LAK on r2SCAN geometries run on non-crystalline InGaZnO4 formed by cooling at 270 kelvin per picosecond, O atom (bonded to 1 In and 2 Ga at 1.85 to 2.15 Å), undefected host, quenched structure no. 1 (remark: such values missed their lab check; a learned potential made the glass) finished: ¹⁷O quadrupole coupling constant (C_Q) = 6.01 MHz